DFT results

Q: What does r2SCAN+D3(BJ) give for AlBAs2 (P-6m2) (remark: doubtful: it relaxed to a cell whose proportions differ from the given one's by over 8%)?
A: The volume is 23.0 Å³ per atom.

Q: What does revTPSS give for orthorhombic LaScO3 (Pnma) (remark: doubtful: it includes the strain energy of another functional's geometry)?
A: The energy of formation is -3.57 eV per atom.